We ran r2SCAN on a (0001)-oriented trigonal TiFeOs2Al2 surface in P-3m1, no. 164 and found that its work function is 4.58 eV.
We ran r2SCAN on hexagonal ThCoNiH2 in P63/mmc, no. 194 and found that its largest site-resolved magnetic moment is 1.03 μ_B, its magnetization is 0.00 T, its magnitude of the spin polarisation of the Fermi-level density of states is 0.00 % and its magnetic energy difference ΔE = E_other − EFM (lowest-energy other order) is -26 meV per magnetic atom.
We ran DD-r2SCANH with spin-orbit coupling on monoclinic CaCdP2S6 in C2, no. 5 and found that its DD-r²SCANH direct–fundamental gap difference Eg,dir − Eg is 0.14 eV.
When monoclinic In2Se5 in C2/c, no. 15 is calculated with r2SCAN+rVV10, the magnetic moment is 0.00 μ_B/atom.
When CeYAl2O6 in R32 is calculated with r2SCAN+U, the density is 6.02 g/cc and the energy relative to competing phases is 28 meV atom⁻¹.
When monoclinic Sc5Ti4N7 in C2/m, no. 12 is calculated with r2SCAN, the density is 4.47 g/cc, the energy relative to competing phases is 42 meV atom⁻¹, the crystal binding energy relative to isolated atoms is 6.39 eV/atom and the N(EF) is 0.36 per eV per atom.
When orthorhombic Cs3AuI2 in Amm2, no. 38 is calculated with r2SCAN+rVV10, the cell volume per atom is 46.1 Å3/atom.
When tetragonal Cu2MgTiTe4 in P-42m, no. 111 is calculated with r2SCAN+rVV10, the formation energy from the elements is -0.58 eV/atom.
We ran HSE06 on Mg3Ga8Al2Sn3P16 in P23 and found that its calculated electronic band gap is 2.30 eV.
We ran r2SCAN+rVV10 on rhombohedral Cs2Ni3In5 in R-3m, no. 166 and found that its magnetic moment is 0.00 μ_B/atom.
When Na4Al3HSi3O12 in P-43n is calculated with r2SCAN, the cell volume per atom is 14.5 Å3/atom.
We ran r2SCAN on tetragonal Cu2ZnSiTe4 in I-4, no. 82 and found that its electronic contribution to the dielectric constant from r2SCAN is 11.05.
When a (102)-oriented tetragonal ordered TiGa0.5Al0.5 surface in P4/mmm, no. 123 is calculated with r2SCAN, the work function is 4.35 eV.
When 2H-BaNiO3 is calculated with r2SCAN, the density is 6.14 g/cc and the crystal binding energy relative to isolated atoms is 5.00 eV/atom.
We ran r2SCAN on the (010) surface of Zn15Sn(CN2)16 in C2 and found that its γ_surf is 0.51 J m-2.
When Ba3Ag2O2 in Pnma is calculated with HSE06, the calculated electronic band gap is 0.00 eV.